clean amorphous InGaZnO4 surface, C atom (bonded to 3 H and C) of intact adsorbed EtSH, adsorbed at a surface density of 0.86 × 10¹⁴ per cm² | r2SCAN ΔSCF on r2SCAN+rVV10 geometries (remark: its lab check passed, but had no case like this; one small patch, and a learned potential made the glass; at best metastable, as a reacted form is lower) | BE(C 1s) relative to E_vac of the surface prior to adsorption (single-line experimental calibration): 290.55 eV
clean (110) facet of W, reaction [C4H3N]H* + Hf(NMe2)4 → [C4H3N]Hf(NMe2)3* + HNMe2 (Hf(NMe2)4 = tetrakis(dimethylamido)hafnium) at a full inhibitor layer of pyrrole (bound by pyrrole → C4H4N* + ½ H2; 4.7 per nm²), less one molecule per cell,, supercell area 1.48 nm², p_gas = 10 Pa | transition-state theory on r2SCAN+rVV10 (remark: not checked against measurements; with estimated vibrations) | log10 of the net rate per site in s⁻¹ at 150 °C, ignoring competing reactions: 4.1 | log10 of the net rate per site in s⁻¹ at 250 °C, ignoring competing reactions: 3.3 | log10 of the net rate per site in s⁻¹ at 350 °C, ignoring competing reactions: 1.8